* reaction RuOF4(g) + 4/3 BH3(g) → Ru(s) + 4/3 BF3(g) + H2(g) + H2O(g): optB88-vdW//rev-vdW-DF2 (remark: this method missed its lab check, putting depositions too far uphill) reaction energy (electronic) -10.00 eV, Gibbs reaction energy at 200 °C, all gases at 1 bar each -10.40 eV, Gibbs reaction energy at 300 °C, all gases at 1 bar each -10.50 eV, Gibbs reaction energy at 400 °C, all gases at 1 bar each -10.60 eV
* reaction MoCp(CO)2(NO)(g) + 5/2 CH3OH(g) → Mo(s) + CpH(g) + 9/2 HCHO(g) + NO(g): RPBE//rev-vdW-DF2 (remark: this method missed its lab check, putting depositions too far uphill) reaction energy (electronic) 5.54 eV, Gibbs reaction energy at 200 °C, all gases at 1 bar each 3.00 eV, Gibbs reaction energy at 300 °C, all gases at 1 bar each 2.57 eV, Gibbs reaction energy at 400 °C, all gases at 1 bar each 2.14 eV
* rhodium deposition via Rh(CH2CHCH2)3(g) + 9 O2(g) → Rh(s) + 9 CO2(g) + 15/2 H2(g): RPBE//rev-vdW-DF2 (remark: this method missed its lab check, putting depositions too far uphill) reaction energy (electronic) -35.82 eV, Gibbs reaction energy at 200 °C, all gases at 1 bar each -40.30 eV, Gibbs reaction energy at 300 °C, all gases at 1 bar each -41.01 eV, Gibbs reaction energy at 400 °C, all gases at 1 bar each -41.75 eV
* reaction Ir(acac)3(g) + 9/2 Zn(C2H5)2(g) → Ir(s) + 9/2 Zn(g) + 27/2 C2H4(g) + 6 CO(g) + 6 H2(g), acac: acetylacetonate: rev-vdW-DF2 (remark: this method missed its lab check, putting depositions too far uphill) reaction energy (electronic) 19.12 eV, Gibbs reaction energy at 200 °C, all gases at 1 bar each 0.43 eV, Gibbs reaction energy at 300 °C, all gases at 1 bar each -2.97 eV, Gibbs reaction energy at 400 °C, all gases at 1 bar each -6.34 eV
* reaction Co(acac)2(g) + 2 SiH3N(CH3)2(g) → CoSi2(s) + 4 C2H2(g) + 2 HCN(g) + 4 CO(g) + 11 H2(g), acac: acetylacetonate: rev-vdW-DF2 (remark: this method missed its lab check, putting depositions too far uphill) reaction energy (electronic) 19.02 eV, Gibbs reaction energy at 200 °C, all gases at 1 bar each 4.58 eV, Gibbs reaction energy at 300 °C, all gases at 1 bar each 2.11 eV, Gibbs reaction energy at 400 °C, all gases at 1 bar each -0.38 eV
* reaction Ni(dmap)2(g) + 6 SiH2Cl2(g) → NiSi2(s) + 2 CH3N(CH3)CH2C(CH3)O(g) + 4 SiHCl3(g) + 5 H2(g), dmap: 1-dimethylamino-2-propoxide: RPBE//rev-vdW-DF2 (remark: this method missed its lab check, putting depositions too far uphill) reaction energy (electronic) -0.81 eV, Gibbs reaction energy at 200 °C, all gases at 1 bar each -3.87 eV, Gibbs reaction energy at 300 °C, all gases at 1 bar each -4.41 eV, Gibbs reaction energy at 400 °C, all gases at 1 bar each -4.96 eV